When N on C's site with added H near the interface of SiO2 on 4H-SiC(11-20) (2.4 Å into the 4H-SiC from interface 1) is calculated with HSE06 hybrid DFT (remark: one site in one model; the passivant doesn't stay bonded at the defect; its depth differs with its charge), the total spin magnetization in charge state +2 is 0.00 μB.

When near-interfacial V_O defect with one N atom added, a-SiO<sub>2</sub> on a-InGaZnO<sub>4</sub>, model #2 (1.8 Å into the amorphous SiO2 from interface 2) is calculated with HSE06 hybrid DFT (remark: one site in one model), the total spin magnetization in charge state +2 is 1 μB, the distance from the N atom to its nearest bonded neighbor, O, in the +2 charge state is 1.336 Å, the IAO charge of the N atom, charge state +2 is -0.34 e and the largest Hirshfeld atomic magnetic moment, on N, in charge state +2 is 0.59 μB.